First-principles data

Q: What does r2SCAN+rVV10 give for Os2O3Br4 [Pmmm]?
A: The density ρ is 6.70 g cm⁻³, the energy above the convex hull of competing phases is 8 meV atom⁻¹, the cohesive energy is 4.16 eV atom⁻¹ and the density of states at the Fermi level is 0.54 per eV per atom.

Task: estimate the r2SCAN+rVV10 result for BiLiSe2 [P3m1, No. 156].
Answer: density ρ 5.94 g cm⁻³, energy above the convex hull of competing phases 22 meV atom⁻¹ and cohesive energy 3.20 eV atom⁻¹

Task: estimate the r2SCAN+D4 result for BLi [R-3m, No. 166].
Answer: density ρ 1.35 g cm⁻³, energy above the convex hull of competing phases 48 meV atom⁻¹ and density of states at the Fermi level 0.14 per eV per atom

Task: estimate the r²SCAN result for HgP4Sn2Zn [I-4, No. 82].
Answer: density ρ 5.43 g cm⁻³, energy above the convex hull of competing phases 17 meV atom⁻¹ and cohesive energy 2.89 eV atom⁻¹